Formula & Symmetry & Method & Energy of mixing from Al2TaNbO8 and Sc2TaNbO8 in the Cm structure [meV/atom] \\
\hline
ScAlTaNbO8 & #8 & DFT-PBEsol & 28.34 \\